Q: What does PBE give for FeNi [C2/m] (-0.8% [001] uniaxial strain)?
A: The electronic density of states near the Fermi level (within about 0.2 eV) is 0.865 states/eV per atom, the Fermi velocity averaged over the Fermi surface is 3.025 10⁵ m/s, the spin polarisation of the electronic states near the Fermi level is -62.66 %, the highest spin magnetic moment among all atomic sites is 2.625 μ_B, the strain energy per atom is 0.578 meV atom⁻¹ and the σ_uniaxial (tensile > 0) is -1.932 GPa.
As measured, unstrained Fe0.5Ni0.5 (alloy, Fm-3m) has an ordered moment of 2.6 μB (for Fe, neutron diffraction and magnetometry).